Simulation summary

When an isolated slab with 6 metal-atom layers built from bulk antipolar Pbca Hf$_{0.5}$Zr$_{0.5}$O$_{2}$ in the (001) orientation (indexed on a 10.0 × 5.2 × 5.1 Å cell, Hf and Zr in alternate planes, bare, doped with 1 Ge for Hf per 53 Å² cell, dopants in the outermost cation layer) is calculated with r²SCAN on r²SCAN+rVV10 geometries (remark: the same calculation in r2SCAN+rVV10 missed its lab check), the E$_{seg}$(Ge) vs. slab center, negative means segregation is favored is -1.281 eV per Ge.